Computed values

Formula & Space group & Theory & Result \\
\hline
Ti8C3N2 & C2/m & r²SCAN & elastic stiffness C44 81.8 GPa; elastic stiffness C55 86.2 GPa; elastic stiffness C66 154 GPa; elastic stiffness C15 13.4 GPa; elastic stiffness C25 -8.5 GPa; elastic stiffness C35 2.8 GPa \\
Na2SbF6 & P42/mnm & r²SCAN & Sb spin moment magnitude (with SOC) 0.17 Bohr magnetons \\